r2SCAN gives PbZnSSe (space group P4/mmm) (at 2 GPa) a volumetric change of -2.977 %.

r2SCAN+D3(BJ) predicts that trigonal B2NP (space group P3m1) (P = 3 GPa) has a volumetric change of -4.839 %.

PBEsol gives CaCd2P2 (space group P-3m1) (at 6 GPa) a volumetric change of -7.690 %.

r2SCAN predicts that rhombohedral Ta3W2C5 (space group R-3m) (P = 6 GPa) has a volumetric change of -1.626 %.